LAK on r²SCAN geometries gives a Zn atom (bonded to 4 O; 3.26 Å from the defect) at interstitial H (charge -1; as a hydroxyl; nearest metals Zn at 2.5 Å, Zn at 2.6 Å, Ga at 2.7 Å, Zn at 2.8 Å and Ga at 3.2 Å) in InGaZnO4 (amorphous, quench rate = 3 K/ps) (remark: such values missed their lab check; a learned potential made the glass; metals trap two of the electrons, and in HSE06 such forms are almost never as stable as charge +1; includes a lasting rearrangement of the glass) a ⁶⁷Zn quadrupole coupling constant (C_Q) of 26.9 MHz.

transition-state theory on optB88-vdW//r²SCAN+rVV10 predicts that the reaction Ru(tmm)(CO)3 → Ru(tmm)(CO)2* + CO (Ru(tmm)(CO)3 = tricarbonyl(trimethylenemethane)ruthenium) at a full inhibitor layer of (tert-butyl)(dimethylamino)dimethylsilane (bound by SiMe2(tBu)(NMe2) + H* → SiC6H15* + C2H7N; 2.1 per nm²), less one molecule per cell, on amorphous SiO2 with 4.1 OH per nm² (1.45 nm² cell, gas at 10 Pa) (remark: not checked against measurements; one patch of a glass that a learned potential made; the slab has a lower form; with estimated vibrations) has an Arrhenius activation energy of the reaction from the adsorbed state at 250 °C of 1.66 eV, a log10 of the rate constant from the adsorbed state in s⁻¹ at 250 °C of -4.1, a log10(k_rev/s⁻¹) at 250 °C of 11.0, a log10 of the rate coefficient for desorption of the gaseous product in s⁻¹ at 250 °C of 12.6 and a base-10 logarithm of the reactive sticking coefficient, 250 °C of -14.2.